Calculated properties

According to PBEsol ΔSCF on r2SCAN geometries, the mean line of the regular Al atoms 3 to 5.5 Å from the metal in the amorphous Al2O3 in a stack of a-Al2O3 between platinum (111) contacts (remark: one small model of the interface; the oxide's binding energies are probably too high) has a core-level Al 2p binding energy (from the Fermi level, calibrated to one measured line) of 73.95 eV.

According to LAK ΔSCF on r2SCAN geometries, an Al atom (bonded to 3 O at 1.82 to 1.95 Å and 4 W at 2.71 to 3.21 Å; 2.2 Å into the amorphous Al2O3 from the electrode's outer plane) in a stack of a-Al2O3 between tungsten (110) contacts (remark: atoms' shifts narrowly missed their lab check; one small model of the interface; the stack has a lower, rebuilt form; the oxide's binding energies are probably too high) has a core-level Al 2p binding energy (from the Fermi level, calibrated to one measured line) of 73.60 eV.

According to r2SCAN ΔSCF, an Al atom (bonded to 4 O at 1.75 to 1.92 Å; 2.8 Å from the defect's centre; 3.3 Å into the amorphous Al2O3 from the electrode's outer plane) at an O vacancy (1.9 Å into the amorphous Al2O3 from the electrode's outer plane) in a stack of TiN(001)–amorphous Al2O3–TiN(001) junction with O added at an areal density of 5.2 nm⁻² (remark: atoms' shifts narrowly missed their lab check; one small model of the interface; the stack has a lower, rebuilt form; the oxide's binding energies are probably too high) has a core-level Al 2p binding energy (from the Fermi level, calibrated to one measured line) of 74.87 eV.

According to PBEsol ΔSCF on r2SCAN geometries, the mean line of the regular Al atoms inside the electrode in a stack of amorphous HfO2 between Ti3AlC(001) electrodes (remark: one small model of the interface) has a core-level Al 2p binding energy (from the Fermi level, calibrated to one measured line) of 72.46 eV.

According to LAK ΔSCF on r2SCAN geometries, an Al atom (bonded to 5 O at 1.80 to 2.06 Å and 1 N at 1.99 Å; 2.1 Å into the amorphous Al2O3 from the electrode's outer plane) in a stack of TaN(001)–amorphous Al2O3–TaN(001) junction with O added at an areal density of 4.8 nm⁻² (remark: atoms' shifts narrowly missed their lab check; one small model of the interface; the stack has a lower, rebuilt form; the oxide's binding energies are probably too high) has a core-level Al 2p binding energy (from the Fermi level, calibrated to one measured line) of 75.17 eV.

At the PBEsol ΔSCF on r2SCAN geometries level, an added Al atom (bonded to 5 O at 1.82 to 1.87 Å; 3.4 Å into the monoclinic HfO2(010) from the electrode's outer plane) at Al on Hf's site (3.4 Å into the monoclinic HfO2(010) from the electrode's outer plane) in a stack of m-HfO2(010) with TiN(001) top and bottom electrodes and 7.5 additional O atoms per nm² (remark: atoms' shifts narrowly missed their lab check; one small model of the interface; the oxide's binding energies are probably too high) shows a core-level Al 2p binding energy (from the Fermi level, calibrated to one measured line) of 74.25 eV.